DFT results

crystal & symmetry & theory & remark & result \\
\hline
orthorhombic Ba2CuGeSi2 & No. 69 & r2SCAN & - & density 5.02 g/cm³; energy above competing phases 1 meV/atom; cohesive energy 4.06 eV/atom; states at Fermi level 0.16 per eV per atom \\
Ba2MgP2 & Cmc21 & diffusion Monte Carlo on cohesion (with LDA's fixed nodes) & - & cohesive energy by diffusion Monte Carlo 3.56 eV per atom \\
triclinic RbSeS4 & No. 2 & r2SCAN+rVV10 & - & formation energy -0.38 eV/atom \\
cubic Ni2AlO4 & No. 227 & r2SCAN & the magnetic order is undecided & largest atomic moment 1.34 μB; magnetisation 0.53 T; size of the spin polarisation at Fermi level 100 %; lead of parallel spins over the best other order 3 meV per magnetic atom \\